Calculated properties

Within r2SCAN on HSE06 geometries, a defect pair of an O monovacancy and N replacing O in β-Ga2O3 in C2/m (charge 0, spin 1/2, on the O site with 3 Ga at a mean 1.91 Å and the O site with 4 Ga at a mean 2.01 Å, about Cs symmetry, nucleus: O with 3 Ga at 1.84 to 1.96 Å, 3.52 Å from the atom with the most spin, mean of 2 alike) (remark: this charge is never the stable one) is found to have a quadrupole coupling eQVzz/h of ¹⁷O of 5.78 MHz and a net spin on the atom (in its Voronoi cell) of 0.014 electrons. Within optB88-vdW, CoCp2 adsorbed on bare C54-TiSi2(001) (molecular adsorption, coverage 0.64 nm⁻²) (remark: partly dissociated, with a bond stretched by over 18%; the thin slab distorts; the surface is metastable, as it has a lower form) is found to have a shortest bond from adsorbate Co to surface Ti of 2.54 Å. Within scalar-relativistic MP2, a single gas-phase pair of neutral Be and Mg atoms (lowest state found, impact parameter b = 0, vs. E_cm) (remark: not checked against measurements) is found to have a distance of closest approach (at 1 eV) of 2.199 Å, a distance of closest approach (at 3 eV) of 1.784 Å, a distance of closest approach (at 100 eV) of 0.604 Å, a distance of closest approach (at 300 eV) of 0.4052 Å, a distance of closest approach (at 1000 eV) of 0.2193 Å and a distance of closest approach (at 3000 eV) of 0.117 Å. gaseous SiH3(NiPr2) (name: (diisopropylamino)silane (DIPAS)) was studied in binary-encounter-Bethe (BEB) theory on Hartree-Fock orbitals with an ωB97M-V threshold (remark: not checked against measurements), where its electron-impact ionization rate coefficient (Maxwellian electrons, kT = 2 eV) equals 5.2e-16 m³/s, its electron-impact ionization rate coefficient (Maxwellian electrons, kT = 3 eV) equals 3.9e-15 m³/s, its electron-impact ionization rate coefficient (Maxwellian electrons, kT = 5 eV) equals 2.6e-14 m³/s and its electron-impact ionization rate coefficient (Maxwellian electrons, kT = 10 eV) equals 1.4e-13 m³/s. the gas-phase reaction BH2Br → BH2 + Br was studied in rev-vdW-DF2//PBE0-D3(BJ) (remark: not checked against measurements), where its reaction enthalpy at 298 K equals 443.6 kJ/mol. free-standing 2H-WSe2 monolayer with Pd at the W site was studied in dielectric-dependent range-separated hybrid r2SCAN (remark: a charge is only barely stable), where its most stable charge with Fermi level in mid gap equals 0.00 e, its highest stable charge equals 1 e and its lowest stable charge equals -2 e. Within hybrid DFT (HSE06), Al replacing Ti in anatase (TiO2) (charge state +1, S = 1, approximately Cs symmetry) (remark: a lower, rearranged state exists) is found to have a net spin on all the Al atoms of -0.01 electrons, a net spin on all the O atoms of 2.12 electrons and a net spin on all the Ti atoms of -0.10 electrons. Within optB88-vdW//rev-vdW-DF2, CH3CH2CH adsorbate on Ru/Si-terminated RuSi(110) in the CsCl structure (remark: the same calculation in rev-vdW-DF2 missed its lab check) is found to have a formation energy (against CH4(g) and H2(g)) of 2.39 eV.